Relaxed structures from a DFT study of the aqueous cleavage of the Si-O bond of SiF3-OSi(OH)3 (a cluster model of SiO2) by water (helped by ethylenediamine); 3 further explicit waters

They can include metastable forms and fragments. Learned potentials proposed many of the starting structures.

An intermediate (2 C, 3 F, 19 H, 2 N, 8 O and 2 Si atoms, singlet), relaxed in B3LYP-D4 in a continuum of water:
36
pbc="F F F"
O 1.89 1.909 -0.574
Si 0.769 1.056 -1.444
O -0.021 2.1 -2.423
O 1.527 -0.047 -2.403
O -0.179 0.384 -0.353
Si -1.129 -0.902 0.27
F -2.561 -0.24 -0.434
F -2.088 -2.09 1.041
F -0.941 -1.917 -1.091
O -0.658 -1.359 -3.742
N -1.593 0.279 1.804
C -0.701 0.55 2.962
C 0.511 1.401 2.616
N 1.624 0.627 1.982
O 0.304 -1.547 1.061
O 2.314 -2.031 -0.723
O -2.35 0.792 -3.017
H 2.674 2.25 -1.027
H -0.906 1.766 -2.723
H 1.883 -0.827 -1.9
H -0.858 -1.714 -2.852
H 0.189 -0.898 -3.581
H -2.466 -0.104 2.178
H -1.86 1.179 1.391
H -1.28 1.101 3.716
H -0.401 -0.407 3.409
H 0.23 2.211 1.932
H 0.904 1.855 3.534
H 2.378 0.438 2.649
H 2.015 1.141 1.172
H 1.264 -0.297 1.622
H 0.124 -2.29 1.652
H 1.577 -1.951 -0.063
H 2.225 -2.922 -1.095
H -1.877 0.039 -3.438
H -2.533 0.465 -2.111

An intermediate (2 C, 3 F, 19 H, 2 N, 8 O and 2 Si atoms, singlet), relaxed in B3LYP-D4 in a continuum of water:
36
pbc="F F F"
O 1.233 -2.283 1.146
Si 0.02 -1.242 1.101
O -0.831 -1.049 2.507
O -1.206 -1.642 0.059
O 0.613 0.232 0.68
Si 1.943 0.708 -0.362
F 1.467 -0.448 -1.556
F 2.588 1.67 0.887
F 3.272 1.12 -1.339
O 1.248 -4.373 -0.471
N -1.595 0.987 -1.26
C -2.485 1.927 -0.525
C -2.313 1.88 0.982
N -0.954 2.284 1.443
O 0.939 1.963 -1.029
O -0.047 -2.662 -2.2
O 2.989 -0.738 0.333
H 2.323 -1.496 0.718
H -0.34 -0.718 3.274
H -0.91 -2.082 -0.778
H 2.175 -4.572 -0.671
H 1.275 -3.607 0.18
H -1.608 0.03 -0.853
H -0.592 1.336 -1.262
H -2.292 2.937 -0.914
H -3.526 1.662 -0.751
H -2.504 0.874 1.378
H -3.041 2.568 1.43
H -0.232 1.545 1.188
H -0.941 2.39 2.464
H 1.337 2.416 -1.784
H -0.662 3.183 1.039
H 0.451 -3.369 -1.723
H -1.895 0.909 -2.239
H 0.551 -1.889 -2.16
H 3.551 -0.451 1.069

An intermediate (2 C, 3 F, 19 H, 2 N, 8 O and 2 Si atoms, singlet), relaxed in B3LYP-D4 in a continuum of water:
36
pbc="F F F"
O 0.504 1.053 3.288
Si 0.561 1.4 1.665
O 0.668 3.043 1.528
O 1.705 0.626 0.883
O -0.939 0.946 1.165
Si -2.267 1.208 0.279
F -3.529 0.188 0.406
F -2.276 2.327 -0.919
F -2.983 2.289 1.327
O 1.75 -1.962 1.024
N -1.572 -0.011 -1.113
C -1.37 -1.428 -0.709
C -0.572 -2.258 -1.702
N 0.889 -1.967 -1.643
O 0.052 -1.845 3.287
O 1.437 0.844 -1.682
O 0.469 3.437 -1.23
H 1.325 1.155 3.792
H 0.661 3.346 0.589
H 2.291 0.972 -2.121
H 2.649 -2.255 1.235
H 1.786 -0.943 1.001
H -0.684 0.397 -1.433
H -2.184 0.013 -1.936
H -0.886 -1.439 0.275
H -2.362 -1.884 -0.601
H -0.7 -3.321 -1.461
H -0.913 -2.092 -2.734
H 1.269 -2.129 -0.677
H 1.108 -0.97 -1.866
H 1.409 -2.559 -2.301
H 0.641 -2.01 2.519
H 0.128 -0.881 3.426
H 1.633 0.765 -0.684
H -0.492 3.39 -1.361
H 0.794 2.551 -1.516
